Calculated properties

Within GGA-PBEsol, Ruddlesden-Popper Ba2O4Sn (+1% uniaxial strain along [110]) (remark: without LO-TO splitting) is found to have a top optical phonon of 589 cm⁻¹.